1. VTi6Sb2 in #189, point defect N_i×, cell size N_atoms = 27: HSE12 DOS near E_F (about ±0.4 eV) 0.502 states/eV per atom
2. Ru2SrO6 in #162, point defect Y_Ru, x_Y = 16.7%: r2SCAN a 5.312 angstrom, lattice parameter c 5.225 angstrom, mean distance between the dopant and its 6 nearest neighbours 2.225 angstrom, change in cell volume per atom 4.003 %
3. Ga12Mn in #204, point defect Co_Mn, substitution level 1/4: r2SCAN (remark: doubtful) DOS near E_F (about ±0.4 eV) 0.373 states/eV per atom, degree of spin polarisation around E_F -8.83 %
4. delta-Ni3Nb: mTASK (remark: doubtful: the run may have ended in a false, metastable or unconverged electronic or spin state) DOS near E_F (about ±0.2 eV) 0.588 states/eV per atom
5. AuPtTi, (001) thin film, around 8 Å in thickness, indices relative to the ordered structure's axes, outermost Au exchanged for Cu: BEEF-vdW DOS near E_F (about ±0.2 eV) 1.061 states/eV per atom
6. ZnAu8Hf2(010) slab in #71, film thickness 9.8 Å: r2SCAN DOS near E_F (about ±0.2 eV) 0.396 states/eV per atom
7. GaInAg2Se2Te2 in #5, point defect Bi_Se, substitution level 1/8: Hartree-Fock net magnetic moment of the simulation cell (spin only) 1 Bohr magnetons, largest local magnetic moment (spin contribution) 0.387 Bohr magnetons
8. BeMgSi2P4 in #82: DD-r2SCANH calculated largest E_g near the Fermi energy 2.095 eV, calculated energy separation between the highest filled and lowest empty states 2.095 eV